SevenNet-0 (machine-learned potential) gives Sc3RhAl3Sn2 (P-62m) a G_Hill of 18.45 GPa, a Hill Young's modulus EH of 50.84 GPa, an elastic stiffness c11 of 80.33 GPa, an elastic stiffness c12 of 58.07 GPa, an elastic stiffness c13 of 57.39 GPa and an elastic stiffness c33 of 132.0 GPa. GGA-PBEsol predicts that Cu3AgGe4P4S4 (R3m) has a G_Hill of 33.67 GPa, a Hill Young's modulus EH of 89.03 GPa, an elastic stiffness c11 of 125.0 GPa, an elastic stiffness c12 of 66.12 GPa, an elastic stiffness c13 of 52.69 GPa and an elastic stiffness c33 of 158.9 GPa. PET-OMAD-S (machine-learned potential) gives TaNbC2 (I41/amd) a G_Hill of 142.2 GPa, a Hill Young's modulus EH of 366.6 GPa, an elastic stiffness c11 of 602.2 GPa, an elastic stiffness c12 of 135.2 GPa, an elastic stiffness c13 of 133.1 GPa and an elastic stiffness c33 of 597.3 GPa. HSE predicts that Ca4Pb6As6O24BrCl (P-3) has a G_Hill of 20.08 GPa, a Hill Young's modulus EH of 54.34 GPa, a frequency of the highest optical mode at Γ in the computed cell of 909.3 cm⁻¹, a mixing enthalpy with respect to P63/m Ca2Pb3As3O12Cl and P63/m Ca2Pb3As3O12Br of -0.002 meV per atom, a νH of 0.353 and a longitudinal wave velocity of the polycrystalline aggregate of 3.865 km/s. MACE-MPA-0 (machine-learned potential) predicts that Ga2Al5N7 (Imm2) has a G_Hill of 111.1 GPa, a Hill Young's modulus EH of 278.0 GPa, a νH of 0.251 and an empirical Vickers hardness estimate of 16.78 GPa. PET-OMat-S+D3(BJ) (machine-learned potential) predicts that Hf2TiS3Se3 (R3) has a G_Hill of 28.13 GPa, a Hill Young's modulus EH of 68.75 GPa, an elastic stiffness c11 of 123.2 GPa, an elastic stiffness c12 of 27.97 GPa, an elastic stiffness c13 of 13.35 GPa and an elastic stiffness c33 of 51.87 GPa. PET-OMat-S (machine-learned potential) gives Tl2HgSiTe4 (I-42m) a G_Hill of 7.14 GPa, a Hill Young's modulus EH of 19.17 GPa, an elastic stiffness c11 of 28.94 GPa, an elastic stiffness c12 of 15.91 GPa, an elastic stiffness c13 of 12.13 GPa and an elastic stiffness c33 of 46.19 GPa. EAM (force field) predicts that Ni3Co (P63/mmc) has a G_Hill of 72.28 GPa, a Hill Young's modulus EH of 189.4 GPa, an elastic stiffness c11 of 295.6 GPa, an elastic stiffness c12 of 144.3 GPa, an elastic stiffness c13 of 88.20 GPa and an elastic stiffness c33 of 272.7 GPa. PET-OMat-S (machine-learned potential) gives TaAu2 (Cmmm) a G_Hill of 66.72 GPa, a Hill Young's modulus EH of 178.4 GPa, a νH of 0.337, a longitudinal wave velocity of the polycrystalline aggregate of 3.857 km/s, a speed of sound (shear waves, polycrystal) of 1.912 km/s and a Debye temperature ΘD from the average sound velocity of 246.4 K. MACE-MPA-0 (machine-learned potential) gives CaBiS2Cl (C2/m) a G_Hill of 12.88 GPa, a Hill Young's modulus EH of 32.88 GPa, a νH of 0.276, a longitudinal wave velocity of the polycrystalline aggregate of 3.146 km/s, a speed of sound (shear waves, polycrystal) of 1.750 km/s and a Debye temperature ΘD from the average sound velocity of 192.2 K. PET-OMAD-S (machine-learned potential) gives IrRh2Zn (I4/mmm) a G_Hill of 133.5 GPa, a Hill Young's modulus EH of 339.0 GPa, an elastic stiffness c11 of 363.5 GPa, an elastic stiffness c12 of 182.5 GPa, an elastic stiffness c13 of 180.6 GPa and an elastic stiffness c33 of 394.9 GPa. r²SCAN gives SrPb2Te3 (Immm) a G_Hill of 22.57 GPa, a Hill Young's modulus EH of 56.88 GPa, a νH of 0.260, a longitudinal wave velocity of the polycrystalline aggregate of 3.198 km/s, a speed of sound (shear waves, polycrystal) of 1.822 km/s and a Debye temperature ΘD from the average sound velocity of 182.6 K. SevenNet-l3i5 (machine-learned potential) gives Ni2AuZn (I-4m2) a G_Hill of 34.16 GPa, a Hill Young's modulus EH of 94.77 GPa, an elastic stiffness c11 of 159.2 GPa, an elastic stiffness c12 of 131.6 GPa, an elastic stiffness c13 of 126.0 GPa and an elastic stiffness c33 of 177.4 GPa. r²SCAN predicts that Li2CaBr4 (C2/m) has a G_Hill of 7.40 GPa, a Hill Young's modulus EH of 19.07 GPa, a νH of 0.288, a longitudinal wave velocity of the polycrystalline aggregate of 2.847 km/s, a speed of sound (shear waves, polycrystal) of 1.552 km/s and a Debye temperature ΘD from the average sound velocity of 168.1 K. GGA-PBEsol predicts that CaAs2 (P21/m) has a G_Hill of 30.78 GPa, a Hill Young's modulus EH of 76.98 GPa, a νH of 0.251, a longitudinal wave velocity of the polycrystalline aggregate of 4.407 km/s, a speed of sound (shear waves, polycrystal) of 2.542 km/s and a Debye temperature ΘD from the average sound velocity of 299.6 K. EAM (force field) predicts that Co2Pd2Ni5 (C2/m) has a G_Hill of 58.84 GPa, a Hill Young's modulus EH of 157.3 GPa, a νH of 0.336, a longitudinal wave velocity of the polycrystalline aggregate of 4.980 km/s, a speed of sound (shear waves, polycrystal) of 2.472 km/s and a Debye temperature ΘD from the average sound velocity of 361.2 K. SevenNet-l3i5 (machine-learned potential) gives Sc3Zn2Ga (P4/mmm) a G_Hill of 23.72 GPa, a Hill Young's modulus EH of 64.12 GPa, an elastic stiffness c11 of 89.32 GPa, an elastic stiffness c12 of 64.32 GPa, an elastic stiffness c13 of 62.25 GPa and an elastic stiffness c33 of 91.27 GPa. HSE gives Ti4Rh4As3P (P-43m) a G_Hill of 66.80 GPa, a Hill Young's modulus EH of 178.8 GPa, a mixing enthalpy with respect to F-43m TiRhAs and F-43m TiRhP of 3.757 meV per atom, a νH of 0.338, a longitudinal wave velocity of the polycrystalline aggregate of 6.102 km/s and a speed of sound (shear waves, polycrystal) of 3.016 km/s. MACE-MPA-0+D3(BJ) (machine-learned potential) gives InAl2NP2 (I-4m2) a G_Hill of 37.69 GPa, a Hill Young's modulus EH of 101.3 GPa, an elastic stiffness c11 of 177.0 GPa, an elastic stiffness c12 of 67.67 GPa, an elastic stiffness c13 of 90.51 GPa and an elastic stiffness c33 of 129.8 GPa. PET-OMAD-S (machine-learned potential) gives Sc3RuPt2 (P4/mmm) a G_Hill of 55.17 GPa, a Hill Young's modulus EH of 146.4 GPa, an elastic stiffness c11 of 207.9 GPa, an elastic stiffness c12 of 108.6 GPa, an elastic stiffness c13 of 110.9 GPa and an elastic stiffness c33 of 192.1 GPa. GGA-PBEsol predicts that beta-sodium disulfide has a G_Hill of 15.56 GPa, a Hill Young's modulus EH of 39.29 GPa, an elastic stiffness c11 of 55.32 GPa, an elastic stiffness c12 of 25.48 GPa, an elastic stiffness c13 of 10.83 GPa and an elastic stiffness c33 of 46.96 GPa. MACE-MPA-0 (machine-learned potential) predicts that Co2Cu2Ag3Al (P4mm) has a G_Hill of 44.62 GPa, a Hill Young's modulus EH of 118.9 GPa, a frequency of the highest optical mode at Γ in the computed cell of 267.8 cm⁻¹, a νH of 0.332, a longitudinal wave velocity of the polycrystalline aggregate of 4.499 km/s and a speed of sound (shear waves, polycrystal) of 2.257 km/s. MACE-MPA-0 (machine-learned potential) predicts that Sn5GeSi6C4 (Fmm2) (remark: doubtful: it relaxed to a cell whose proportions differ from the given one's by over 8%) has a G_Hill of 26.75 GPa, a Hill Young's modulus EH of 72.94 GPa, a frequency of the highest optical mode at Γ in the computed cell of 512.0 cm⁻¹, a mixing enthalpy with respect to Pmm2 Ge3Si3C2 and Pmm2 Sn3Si3C2 of 3.580 meV per atom, a νH of 0.363 and an empirical Vickers hardness estimate of 4.040 GPa. GGA-PBEsol gives Al8P5Bi3 (Pm) a G_Hill of 32.83 GPa, a Hill Young's modulus EH of 84.04 GPa, a frequency of the highest optical mode at Γ in the computed cell of 421.1 cm⁻¹, a νH of 0.280, a longitudinal wave velocity of the polycrystalline aggregate of 4.991 km/s and a speed of sound (shear waves, polycrystal) of 2.759 km/s.